cleavage of fluorine from surface-bound Al(CH₃)F, with Al(CH₃) and F both staying adsorbed, on Ni₂Al₃(101̄1) terminated by aluminum
functional: optB88-vdW//rev-vdW-DF2
remark: the same calculation in rev-vdW-DF2 missed its lab check
energy barrier for the surface reaction from the adsorbed initial state: 0.34 eV

monoclinic hafnium oxide [No. 14], In–Nb defect pair (InHf–NbHf), charge -1, spin 1/2, about C1 symmetry, nucleus: Hf with 7 O at 2.03 to 2.25 Å, 3.42 Å from the atom with the most spin
functional: r2SCAN on HSE06 geometries
remark: hardly checked against measurements for such a metal; the isotropic part lacks core polarization
isotropic component of the ¹⁷⁷Hf hyperfine tensor: 23.5 MHz
¹⁷⁷Hf dipolar HFC A_dip (A∥ = A_iso + 2A_dip): 0.55 MHz